Computed values

At the r2SCAN level, the Mössbauer hyperfine parameters of 99Ru in tetragonal OsRuEuP₂ (space group I4̄m2) shows a Ru IS vs. Ru metal of -0.45 mm/s, a Mössbauer quadrupole coupling of ruthenium of 0.36 mm/s, a main component V_zz of the EFG tensor at Ru of 4.70 ×10²¹ V/m² and a (V_xx − V_yy)/V_zz at the Ru site of 0.00.

At the r2SCAN level, the Mössbauer hyperfine parameters of 99Ru in orthorhombic AlZn₂Ru (space group Immm) shows a Ru IS vs. Ru metal of -0.52 mm/s, a Mössbauer quadrupole coupling of ruthenium of -0.54 mm/s, a main component V_zz of the EFG tensor at Ru of -7.03 ×10²¹ V/m² and a (V_xx − V_yy)/V_zz at the Ru site of 0.01.

At the r2SCAN+rVV10 level, the Mössbauer hyperfine parameters of 99Ru in tetragonal RuSrSb₂ (space group P4/nmm) shows a Ru IS vs. Ru metal of -0.59 mm/s, a Mössbauer quadrupole coupling of ruthenium of 0.21 mm/s, a main component V_zz of the EFG tensor at Ru of 2.75 ×10²¹ V/m² and a (V_xx − V_yy)/V_zz at the Ru site of 0.00.

According to r2SCAN, the 99Ru Mössbauer spectrum of TiFeRuSn (space group F-43m) has a Ru IS vs. Ru metal of -0.38 mm/s, a Mössbauer quadrupole coupling of ruthenium of 0.00 mm/s, a main component V_zz of the EFG tensor at Ru of -0.011 ×10²¹ V/m² and a (V_xx − V_yy)/V_zz at the Ru site of 0.00.

At the r2SCAN level, the Mössbauer hyperfine parameters of 99Ru in monoclinic RuK₂Cl₄F₂ (space group C2/m) shows a Ru IS vs. Ru metal of -0.33 mm/s, a Mössbauer quadrupole coupling of ruthenium of 1.21 mm/s, a main component V_zz of the EFG tensor at Ru of 15.6 ×10²¹ V/m² and a (V_xx − V_yy)/V_zz at the Ru site of 0.01.

At the r2SCAN level, the 99Ru Mössbauer spectrum of RuIr3 (space group Pm-3m) shows a Ru IS vs. Ru metal of -0.21 mm/s and a Mössbauer quadrupole coupling of ruthenium of 0.00 mm/s.

According to r2SCAN, the Mössbauer hyperfine parameters of 99Ru in cubic Ru₆Ta₂C (space group Fm3̄m) has a Ru IS vs. Ru metal of -0.07 mm/s, a Mössbauer quadrupole coupling of ruthenium of -0.31 mm/s, a main component V_zz of the EFG tensor at Ru of -4.01 ×10²¹ V/m² and a (V_xx − V_yy)/V_zz at the Ru site of 0.00.

According to r2SCAN, the 99Ru Mössbauer spectrum of TaRuPdPt (space group Pmmm) has a Ru IS vs. Ru metal of -0.24 mm/s, a Mössbauer quadrupole coupling of ruthenium of -0.32 mm/s, a main component V_zz of the EFG tensor at Ru of -4.10 ×10²¹ V/m² and a (V_xx − V_yy)/V_zz at the Ru site of 0.53.